Computed values

α-cristobalite SiO2(101) with 4.9 single silanols per nm², O atom (in C6H17HfN2O2; bonded to H, O and Hf; donating an H bond to O) of the adsorbed product of the step O-Hf(NEtMe)3* + H2O2 → O-Hf(NEtMe)2(OOH)* + HNEtMe (earlier: Hf(NEtMe)4 binds at O-H and loses NEtMe as HNEtMe), coverage 0.61 per nm²; PBEsol ΔSCF on r2SCAN+rVV10 geometries (remark: its lab check passed, but had no case like this; the product may have lower forms; less sure, as electrons probably drifted into a level that the hole pulls down); O 1s binding energy (referenced to the vacuum level of the adsorbate-free surface, calibrated to one measured line) 538.91 eV; O 1s relative binding energy (substrate line set to zero) 0.96 eV
fluorinated monoclinic HfO2(-111), with 18.3 F per nm², O atom (bonded to C, and to Hf of the surface) of intact adsorbed Mo(CO)6, coverage 0.76 per nm²; HSE06 ΔSCF on r2SCAN+rVV10 geometries (remark: its lab check passed, but had no case like this; the surface is metastable, as it has a lower form; a bond of the surface opens); O 1s binding energy (referenced to the vacuum level of the adsorbate-free surface, calibrated to one measured line) 539.72 eV; O 1s relative binding energy (substrate line set to zero) 1.77 eV